First-principles data

According to PBEsol+DMFT, AlF6NiTl in P312 has a largest lasting moment of a d shell in the paramagnet of 1.931 μB and a largest instantaneous moment of a d shell of 1.948 μB.
At the PBEsol+DMFT level, Fe4CoPd3B4 in Amm2 (on the lattice of Fe4CoNi3B4) shows a largest lasting moment of a d shell in the paramagnet of 1.495 μB, a largest instantaneous moment of a d shell of 2.176 μB and a mass enhancement of the quasiparticles of 2.514.
According to PBEsol+DMFT, B2MoO6Sn in R-3 has a largest lasting moment of a d shell in the paramagnet of 1.846 μB and a largest instantaneous moment of a d shell of 2.180 μB.
According to PBEsol+DMFT, Au5Cr in C2/m (uniaxial strain ε = +1% along [001]) has a largest lasting moment of a d shell in the paramagnet of 4.425 μB and a largest instantaneous moment of a d shell of 4.494 μB.